When a Ga atom (bonded to 4 O; 3.94 Å from the defect) at interstitial H (charge -1; as H on metal; nearest metals Zn at 1.6 Å, Zn at 1.7 Å, Zn at 2.9 Å, Zn at 3.1 Å and In at 3.3 Å) in a-InGaZnO$_4$ at a low density of 5.53 g/cm³ is calculated with HSE06 on r²SCAN geometries (remark: such values missed their lab check; a learned potential made the glass; usually not the lowest form at this charge), the nuclear quadrupole coupling constant C_Q of ⁷¹Ga is 35.0 MHz.
When a Ga atom (bonded to 4 O at 1.83 to 1.87 Å) in amorphous oxide with a metal composition of In:Ga:Zn = 1:3:2 (defect-free, quenched sample 7) is calculated with LAK on r²SCAN geometries (remark: such values missed their lab check; a learned potential made the glass), the nuclear quadrupole coupling constant C_Q of ⁷¹Ga is -8.6 MHz.
When a Ga atom (bonded to 4 O; 2.70 Å from the defect) at interstitial H (charge -1; as a hydroxyl; nearest metals Ga at 2.4 Å, Ga at 2.7 Å, Ga at 2.8 Å, Ga at 2.9 Å and Ga at 3.1 Å) in amorphous Ga2O3 is calculated with HSE06 on r²SCAN geometries (remark: such values missed their lab check; a learned potential made the glass; metals trap two of the electrons, and in HSE06 such forms are almost never as stable as charge +1; the sign means little, as η is near 1), the nuclear quadrupole coupling constant C_Q of ⁷¹Ga is -30.4 MHz.
We ran HSE06 on r²SCAN geometries on a Ga atom (bonded to 4 O; 3.96 Å from the defect) at an O vacancy holding one H (charge +1; as H on metal; the missing O was bonded to 1 Ga and 3 Zn; nearest metals Zn at 1.7 Å, Zn at 1.9 Å, Zn at 2.1 Å, Ga at 2.7 Å and In at 3.5 Å) in amorphous oxide with a metal composition of In:Ga:Zn = 1:2:1 (remark: such values missed their lab check; a learned potential made the glass) and found that its nuclear quadrupole coupling constant C_Q of ⁷¹Ga is 13.4 MHz.